Within rev-vdW-DF2, SiF2CH3(a) → CH3(a) + SiF2(a) on the molybdenum (110) surface (remark: not checked against measurements) is found to have a reaction energy with each species adsorbed separately of -0.14 eV.
the reaction RuF* → Ru* + F* on Ru(0001) precovered with 7.9 SiF per nm² (1.02 nm² cell) was studied in rev-vdW-DF2 (remark: this method puts whole depositions too far uphill; the layer rearranges into a lower form than its reference; the layer has a lower arrangement that the search missed; the search may have missed a lower arrangement of the layer), where its reaction energy with each species adsorbed separately equals -0.02 eV.
Within RPBE//rev-vdW-DF2, SiH2(CH3)2(a) → SiH2CH3(a) + CH3(a) on the copper (111) surface (remark: not checked against measurements) is found to have a reaction energy with each species adsorbed separately of 0.65 eV.
The reaction APTES → SiC9H23NO3(H)* (in which the surface's O-H bond parts, with what it took from the surface in brackets; APTES = (3-aminopropyl)triethoxysilane) on a-SiO2 (4.1 OH/nm²) (1.45 nm² cell) was studied in optB88-vdW//r2SCAN+rVV10 (remark: not checked against measurements; one patch of a glass that a learned potential made; the slab has a lower form), where its E(adsorbed products) − E(separated reactants) equals -2.27 eV.
The reaction Si(nPr)(OMe)3 → C6H15O3Si* + H* (by C-H scission; Si(nPr)(OMe)3 = trimethoxy(propyl)silane) on bare W(110) (1.13 nm² cell) was studied in rev-vdW-DF2//r2SCAN+rVV10 (remark: not checked against measurements; other bonds change too), where its reaction energy to the adsorbed products relative to the separated reactants (annealed surface) equals -2.91 eV.
Within optB88-vdW//rev-vdW-DF2, CH3CH2I* dissociation to CH2CH2I* + H* at the (111) surface of nickel (remark: not checked against measurements) is found to have a reaction energy with each species adsorbed separately of 0.82 eV.
the reaction Rh(C2H4)(Cp)* → Rh(C2H4)* + (Cp)* on Rh(211) was studied in rev-vdW-DF2 (remark: this method puts whole depositions too far uphill), where its reaction energy with each species adsorbed separately equals -0.62 eV.
Within rev-vdW-DF2//r2SCAN+rVV10, the reaction [C4H9S]* + MoO2Br2 → Br* + [C4H9S]MoO2Br* at a full inhibitor layer of butanethiol (bound by BuSH → C4H9S* + ½ H2; 5.6 per nm²), less one molecule per cell, on clean (100) surface of TiN (1.78 nm² cell) (remark: not checked against measurements; in the adsorbed product the ligand only bridges to the surface; other bonds change too; the reference layer relaxed to a lower form) is found to have an E(adsorbed products) − E(separated reactants) of -1.52 eV.